Calculated properties

According to revPBE, the AuCd₃ (1 1 1) surface (space group Pm3̄m) (t_film = 4.9 Å) (remark: doubtful) has a N(E) within ~0.2 eV of EF of 0.508 states/eV per atom. According to SCC-DFTB (tight binding), the silver (0 0 1) surface (space group Fm3̄m) (t_film = 4.0 Å) has a N(E) within ~0.2 eV of EF of 0.376 states/eV per atom. According to PBE+rVV10L, the TiIn (1 1 0) surface (space group P4/mmm) (t_film = 10.5 Å) has a N(E) within ~0.2 eV of EF of 0.995 states/eV per atom. At the PBE level, the Mg₅Ge (101̄0) surface (space group R32) (t_film = 6.3 Å) shows a N(E) within ~0.2 eV of EF of 0.464 states/eV per atom. At the PBEsol level, the (010) surface of PdNiGe2 (space group P21/m) (7.1 Å film) shows a N(E) within ~0.2 eV of EF of 0.480 states/eV per atom. At the r2SCAN level, the Zr₃CN₂ (0 1 0) surface (space group Immm) (t_film = 4.6 Å) shows a N(E) within ~0.2 eV of EF of 0.453 states/eV per atom. At the BLYP level, the Cu₃Sn (0001) surface (space group P6₃/mmc) (t_film = 8.5 Å) shows a N(E) within ~0.2 eV of EF of 0.302 states/eV per atom. At the optB88-vdW level, the Si₂CGe (112̄0) surface (space group P6₃mc) (t_film = 5.1 Å) shows a N(E) within ~0.2 eV of EF of 0.719 states/eV per atom. At the PBE level, the gallium bismuthide (0 0 1) surface (space group P4/nmm) (t_film = 9.4 Å) (remark: doubtful) shows a N(E) within ~0.2 eV of EF of 0.296 states/eV per atom. According to PBE, a sheet of 6R-TaS2 (space group R3m) (1 layer) has a N(E) within ~0.2 eV of EF of 0.470 states/eV per atom. At the PBE level, the WMo₂ (101̄0) surface (space group P3̄m1) (t_film = 3.8 Å) shows a N(E) within ~0.2 eV of EF of 1.054 states/eV per atom. At the PBE level, the IrPd (101̄1) surface (space group R3̄m) (t_film = 4.8 Å) shows a N(E) within ~0.2 eV of EF of 1.471 states/eV per atom. According to LDA, the (010) surface of ZrTiSi4 (space group Amm2) (7.1 Å film) has a N(E) within ~0.2 eV of EF of 0.656 states/eV per atom. According to PBEsol, a (1 0 0) slab of vanadium dioxide(R) (t_film = 9.1 Å) has a N(E) within ~0.2 eV of EF of 0.420 states/eV per atom, a DOS spin polarization near EF of 87.72 % and a maximum spin magnetic moment on a single atom of 1.340 μ_B. According to r2SCAN, HfCoNiSi₂ (space group C2/m) has a N(E) within ~0.2 eV of EF of 0.677 states/eV per atom. According to PBE, Ta₂VSi₆ (space group C222) has a N(E) within ~0.2 eV of EF of 0.401 states/eV per atom, a GH of 139.8 GPa and a Hill-averaged Young's modulus of 333.1 GPa. At the PBEsol level, the ZrTa₂C₃ (101̄0) surface (space group P3̄m1) (t_film = 5.5 Å) shows a N(E) within ~0.2 eV of EF of 0.546 states/eV per atom. At the LDA level, the NbW₃ (0 1 0) surface (space group Cmmm) (t_film = 9.0 Å) shows a N(E) within ~0.2 eV of EF of 0.787 states/eV per atom. At the r2SCAN level, the (001) surface of MoSi (space group P213) (4.8 Å film) shows a N(E) within ~0.2 eV of EF of 0.614 states/eV per atom. According to LDA, TiGeSi (space group F222) has a N(E) within ~0.2 eV of EF of 0.368 states/eV per atom. According to LDA, the HfTaSi₄ (1 0 0) surface (space group Pmma) (t_film = 5.4 Å) (remark: doubtful) has a N(E) within ~0.2 eV of EF of 0.383 states/eV per atom. According to PBE, the hexagonal tungsten carbide (112̄0) surface (space group P6̄m2) (t_film = 5.8 Å) has a N(E) within ~0.2 eV of EF of 0.593 states/eV per atom. According to PBE+D3(BJ), TaSSe (space group R3m) has a N(E) within ~0.2 eV of EF of 0.742 states/eV per atom and a mean carrier speed at the Fermi energy of 2.795 10⁵ m/s. According to r2SCAN, the (11-20) surface of L11 PtPd (space group R-3m) (5.6 Å film) has a N(E) within ~0.2 eV of EF of 1.789 states/eV per atom.